{"formula": "TaNbC", "sg": "P3m1", "case": "+2% uniaxial strain along [1-100], other dimensions held", "xc": "GGA-PBEsol", "density of states N(E) averaged over approximately EF ± 0.2 eV [states/eV per atom]": 0.312, "average Fermi velocity [10⁵ m/s]": 3.124, "strain energy Es [meV per atom]": 7.258, "applied uniaxial stress (σ > 0 for tension) [GPa]": 8.794}
{"formula": "rhombohedral dichromium triselenide", "sg": "No. 148", "case": "-1.2% biaxial strain in the (0001) plane", "xc": "r²SCAN", "remark": "doubtful", "density of states N(E) averaged over approximately EF ± 0.2 eV [states/eV per atom]": 0.070, "spin polarization around the Fermi energy [%]": 96.74}